First-principles data

Bi$_8$Al$_2$CrSi$_9$O$_{36}$ (No. 6) by G0W0@r²SCAN (with r²SCAN's spin-orbit coupling added) -> calculated smallest direct gap from G0W0 with spin-orbit coupling 4.03 eV, calculated energy of the minimum direct gap above E$_g$ in G₀W₀ with SO coupling 0.00 eV
Ca$_2$HfZrO$_6$ (No. 146) by G0W0@r²SCAN (with r²SCAN's spin-orbit coupling added) -> calculated smallest direct gap from G0W0 with spin-orbit coupling 7.46 eV, calculated energy of the minimum direct gap above E$_g$ in G₀W₀ with SO coupling 0.08 eV
K6CdAs2Se (R-3m) by G0W0@r²SCAN (with r²SCAN's spin-orbit coupling added) -> calculated smallest direct gap from G0W0 with spin-orbit coupling 1.98 eV, calculated energy of the minimum direct gap above E$_g$ in G₀W₀ with SO coupling 0.00 eV
Al$_5$O$_6$(AsO$_4$) (No. 10) by G0W0@r²SCAN (with r²SCAN's spin-orbit coupling added) -> calculated smallest direct gap from G0W0 with spin-orbit coupling 6.96 eV, calculated energy of the minimum direct gap above E$_g$ in G₀W₀ with SO coupling 0.00 eV
niobium(IV) oxide (No. 14) by G0W0@r²SCAN (with r²SCAN's spin-orbit coupling added) -> calculated smallest direct gap from G0W0 with spin-orbit coupling 1.24 eV, calculated energy of the minimum direct gap above E$_g$ in G₀W₀ with SO coupling 0.34 eV
Na2SrGeS4 (I-42m) by G0W0@r²SCAN (with r²SCAN's spin-orbit coupling added) -> calculated smallest direct gap from G0W0 with spin-orbit coupling 4.60 eV, calculated energy of the minimum direct gap above E$_g$ in G₀W₀ with SO coupling 0.00 eV
In$_4$AsP$_3$ (No. 215) by G0W0@r²SCAN (with r²SCAN's spin-orbit coupling added) -> calculated smallest direct gap from G0W0 with spin-orbit coupling 1.09 eV, calculated energy of the minimum direct gap above E$_g$ in G₀W₀ with SO coupling 0.00 eV
inverse spinel magnesium aluminium oxide (No. 91) by G0W0@r²SCAN -> calculated smallest direct gap from G0W0 with spin-orbit coupling 8.70 eV, calculated energy of the minimum direct gap above E$_g$ in G₀W₀ with SO coupling 0.00 eV